{"formula": "trigonal GeGaAsTe", "sg": "P3m1, trigonal", "xc": "r2SCAN+D3(BJ)", "formation energy [eV per atom]": -0.18}